Au2Al, thin film exposing the (110) face, ca. 10 Å thick; DFT (PBEsol); lattice parameter a: 6.880 angstrom; lattice constant b: 8.955 angstrom; mean nearest-neighbour distance: 2.555 angstrom; distance between the outermost atomic planes: 8.878 angstrom
NiO2F (C2221); HSE06 hybrid DFT; N(E) within ~0.4 eV of EF: 0.331 states/eV per atom
hexagonal Hf4AlC2Sb (P-6m2, no. 187), germanium incorporated on the antimony sublattice, 1/4 substitution; PET-OMAD-S (machine-learned potential); substitutional energy: -0.32 eV
Hf2Mn3Ga (P63/mmc), (10-10) surface, 4.2 Å film; r2SCAN meta-GGA; N(E) within ~0.2 eV of EF: 0.905 states/eV per atom; spin polarization ratio near the Fermi energy: -47.60 %; maximum local spin moment: 4.075 Bohr magnetons
rhombohedral BeCd4SSe4 (R3m, no. 160), (11-20) surface, slab thickness = 4.1 Å; DFT (PBEsol); calculated smallest direct gap: 2.183 eV
cubic Ru2GeSi (Fm-3m, no. 225); PET-OMat-S (machine-learned potential) (remark: without LO-TO splitting); highest Γ-point phonon frequency: 265 cm-1
Eu2O2S (P-3m1); r2SCAN meta-GGA; N(E) within ~0.2 eV of EF: 0.672 states/eV per atom; spin polarization ratio near the Fermi energy: 99.99 %; maximum local spin moment: 6.101 Bohr magnetons
rhombohedral Zn4S3Te (R3m, no. 160), chlorine incorporated on the tellurium sublattice (site 2 of 2), 1/6 substitution; DFT-LDA (remark: doubtful: it includes the strain energy of another functional's geometry); substitutional energy: -0.11 eV
LiSr2RuO6 (I4/m), (100) surface, 10.9 Å film; HSE06 hybrid DFT (remark: doubtful); calculated band gap: 0.73 eV
orthorhombic TiCl2 (Fmm2, no. 42), two-dimensional crystal, number of layers: 1; r2SCAN+D3(BJ); E_vac − E_CBM: 3.31 eV
cubic Rb2ScAgF6 (Fm-3m, no. 225), neutral vacancy on the rubidium sublattice, relative to the pure elements, supercell of 30 atoms; PET-OMat-S (machine-learned potential); formation energy E_f: 4.37 eV
tetragonal Ba2Lu2O5 (P4/mmm, no. 123), zirconium incorporated on the lutetium sublattice, 1/8 substitution; DFT (PBEsol) (remark: doubtful); net magnetic moment of the simulation cell (spin only): 0.184 Bohr magnetons; maximum local spin moment: 0.007 Bohr magnetons
hexagonal Ni5Cu (P-6m2, no. 187), (11-20) surface, slab thickness = 7.4 Å; r2SCAN meta-GGA; E_vac − EF: 4.25 eV
monoclinic Zn4SnGeO8 (C2/m, no. 12), neutral vacancy on the zinc sublattice (6-fold site), relative to the pure elements, supercell of 28 atoms; r2SCAN+D3(BJ)-ATM; formation energy E_f: 5.97 eV
Cu3In (I4/mmm); r2SCAN meta-GGA; lattice parameter a: 3.842 angstrom; unit cell dimension c: 14.98 angstrom; ρ_calc: 9.177 g/cc; mean nearest-neighbour distance: 2.662 angstrom; smallest interatomic separation: 2.655 angstrom
monoclinic CaMgTaN3 (P21/m, no. 11), neutral vacancy on the nitrogen sublattice (next to 3 Ca and 3 Ta), relative to the pure elements, supercell of 24 atoms; HSE06 hybrid DFT (remark: doubtful: it includes the strain energy of another functional's geometry); formation energy E_f: 3.78 eV
Ir7In (Fm-3m), neutral Ir-on-In antisite, 32-atom cell; LAK; N(E) within ~0.4 eV of EF: 0.765 states/eV per atom
tetragonal Sc4FeRh3 (I4/mmm, no. 139), (100) surface, slab thickness = 6.7 Å; DFT (PBEsol); N(E) within ~0.2 eV of EF: 0.876 states/eV per atom; spin polarization ratio near the Fermi energy: -31.65 %; maximum local spin moment: 2.207 Bohr magnetons
cubic SrLaCoH6 (F-43m, no. 216), neutral lanthanum interstitial, relative to the pure elements, supercell of 36 atoms; HSE06 hybrid DFT (remark: doubtful: it includes the strain energy of another functional's geometry); formation energy E_f: 5.16 eV
tetragonal Cs2RhF4Cl2 (I4/mmm, no. 139); DFT (PBEsol); bulk modulus K: 11 GPa
rhombohedral Cd2Zn2S3Se (R3m, no. 160), indium incorporated on the cadmium sublattice (site 1 of 2), 1/8 substitution; PET-OMat-S (machine-learned potential); substitutional energy: 0.55 eV
Ti4MoC4N (R-3m); r2SCAN+SOC; N(E) within ~0.4 eV of EF: 0.322 states/eV per atom
monoclinic V10Mo (C2/m, no. 12), (100) surface, slab thickness = 10.6 Å; r2SCAN meta-GGA; mean nearest-neighbour distance: 2.438 angstrom; height difference between the highest and lowest nuclei in the film: 9.720 angstrom; smallest interatomic separation: 2.267 angstrom
orthorhombic TiV5 (Cmmm, no. 65), (100) surface, slab thickness = 4.3 Å; optB88-vdW; E_vac − EF: 3.94 eV